In the lab, CeB6 (Pm-3m) shows an ordered moment of 0.7 μB (CaB6 type, for Ce, 1.3 K). At the r2SCANh level, CeB6 in Pm-3m, cubic shows a spin moment of Ce of 1.05 μB.
At the r2SCANh level, CeRu2Si2 in I4/mmm, tetragonal shows a spin moment of Ce of 0.96 μB.
At the revPBE level, CeTe3 in Cmcm (remark: it relaxed far from the starting structure) shows a spin moment of Ce of 0.74 μB.
At the r²SCAN level, Ce7Ni3 in P63mc, hexagonal shows a spin moment of Ce of 0.90 μB.
At the PBE0 level, CeCoIn5 in P4/mmm, tetragonal shows a spin moment of Ce of 1.06 μB and a spin moment of Co of 1.91 μB.
According to r2SCAN+D4, CeNi2Al3 in P6/mmm has a spin moment of Ce of 0.55 μB.
In the lab, CeC2 (I4/mmm) shows an ordered moment of 1.74 μB (tetragonal, for Ce, 4.2 K). According to revTPSS, tetragonal CeC2 has a spin moment of Ce of 0.00 μB.
According to revPBE, Tl2CeP2S7 in P21/c, monoclinic (remark: it relaxed far from the starting structure) has a spin moment of Ce of 0.98 μB.